Calculated properties

r²SCAN+U predicts that a neutral O vacancy in NiAl2TiO6 (R3) (O-rich) has a formation energy of 6.2 eV.

r²SCAN predicts that cubic Hf4C3 (Pm-3m) has a bulk modulus K of 216 GPa.